formula, space group, system, method, remark, result, observed
TaHf2C3, No. 139, -, MACE-MPA-0 (machine-learned potential), -, K_0 319 GPa, -
m-ZrO2 (001) surface, -, slab thickness = 10.4 Å, DFT (r2SCAN), -, VBM depth below vacuum 7.34 eV, -
3R-MoSe2, -, "sheet, N = 3 layers", HSE06@PBE, -, computed minimum direct band gap 2.016 eV, "bulk MoSe2 (P63/mmc): smallest direct gap 1.57 eV (300 K, A exciton transition energy, exciton binding not added)"
AuAgLi4F10, No. 38, -, r2SCAN+SOC, doubtful: it includes the strain energy of another functional's geometry, Li2AgF5–Li2AuF5 mixing energy (Cmcm endmembers as reference) 0.704 meV/atom, -
B2 AlRu (110) surface, No. 221, slab thickness = 10.5 Å, DFT (r2SCAN), -, DOS within ~0.2 eV of E_F 0.873 states/eV per atom, -
WMoGe2Si2, C2/m, -, optB86b-vdW, doubtful: it includes the strain energy of another functional's geometry, E_f -0.19 eV/atom, -
GaCuSTe, No. 160, -, PBE+D3(BJ), doubtful: so small a gap may close between the k-points, computed band gap E_g 0.03 eV, -
PtCuAsS2, Cmc21, "neutral S vacancy (next to 2 Cu and 2 Pt), 30-atom cell", optB88-vdW, "doubtful: the average over energy may be far from the value at the Fermi level itself, and can even change the other way", DOS within ~0.4 eV of E_F 0.236 states/eV per atom, -
Zn3MgSSe3, No. 6, "Al_Zn center (site 5 of 6), 1/12 substitution", DFT (PBE), -, computed largest spacing between adjacent energy levels near the Fermi level 1.714 eV; computed energy separation between the highest filled and lowest empty states 0.000 eV, -
GaBSb2, No. 160, -, DFT (r2SCAN), -, DOS within ~0.2 eV of E_F 0.037 states/eV per atom, -
ilmenite NiTiO3, R-3, "Al substituting for Ni, 1 in 8", DFT (r2SCAN), -, a 5.011 angstrom; unit-cell parameter c 13.70 angstrom; average distance from the dopant site to its 6 nearest neighbors 1.941 angstrom; lattice volume change on a per-atom basis -0.753 %, -
MoTe2, -, "As_Te center in a sheet, x_As = 4.17%", DFT (PBEsol), doubtful, electron work function 4.92 eV, -